First-principles data

Within r2SCAN+rVV10 shifted to the HSE06 gap, RbNaAg₂Cl₄ in #23 is found to have a static refractive index n(0) of 1.79, an ε_inf of 3.19, a real part of the complex refractive index at 589 nm of 1.83, a birefringence in the long-wavelength limit of 0.079, an optical birefringence at 589 nm of 0.084 and an Abbe number of 25.

Within r2SCAN+rVV10 shifted to the HSE06 gap, thallous hydroxide in #4 is found to have a static refractive index n(0) of 2.36, an ε_inf of 5.55, a real part of the complex refractive index at 589 nm of 2.59, a birefringence in the long-wavelength limit of 0.135, an optical birefringence at 589 nm of 0.237 and a photon energy at which the direct absorption coefficient reaches 1 μm⁻¹ of 3.00 eV.

Sr3Ga3Ge2NbO14 in P321 was studied in r2SCAN shifted to the HSE06 gap, where its static refractive index n(0) equals 1.83, its ε_inf equals 3.33, its real part of the complex refractive index at 589 nm equals 1.86, its birefringence in the long-wavelength limit equals 0.064, its optical birefringence at 589 nm equals 0.070 and its Abbe number equals 39.

Within r2SCAN shifted to the HSE06 gap, KCmMo₂O₈ in #82 is found to have a static refractive index n(0) of 2.06, an ε_inf of 4.24, a real part of the complex refractive index at 589 nm of 2.11, a birefringence in the long-wavelength limit of 0.057, an optical birefringence at 589 nm of 0.062 and an Abbe number of 29.

Cs2LiAlP2 in Ibam was studied in r2SCAN+rVV10 shifted to the HSE06 gap, where its static refractive index n(0) equals 2.49, its ε_inf equals 6.18, its real part of the complex refractive index at 589 nm equals 2.71, its birefringence in the long-wavelength limit equals 0.088, its optical birefringence at 589 nm equals 0.137 and its photon energy at which the direct absorption coefficient reaches 1 μm⁻¹ equals 2.54 eV.

Within r2SCAN shifted to the HSE06 gap, TlZn₄Sb₃O₁₂ in #146 is found to have a static refractive index n(0) of 1.98, an ε_inf of 3.94, a real part of the complex refractive index at 589 nm of 2.04, a birefringence in the long-wavelength limit of 0.004, an optical birefringence at 589 nm of 0.004 and an Abbe number of 25.

Ra₂LuO₃Cl in #129 was studied in r2SCAN shifted to the HSE06 gap, where its static refractive index n(0) equals 1.90, its ε_inf equals 3.60, its real part of the complex refractive index at 589 nm equals 1.93, its birefringence in the long-wavelength limit equals 0.025, its optical birefringence at 589 nm equals 0.027 and its Abbe number equals 44.

Within r2SCAN shifted to the HSE06 gap, CoRh₅S₈ in #216 is found to have a static refractive index n(0) of 5.19, an ε_inf of 27.0, a real part of the complex refractive index at 589 nm of 1.85, a photon energy at which the direct absorption coefficient reaches 1 μm⁻¹ of 1.08 eV, a calculated optical absorption onset relative to Eg of 0.29 eV and a photon energy at which the direct absorption coefficient reaches 10 μm⁻¹ of 1.15 eV.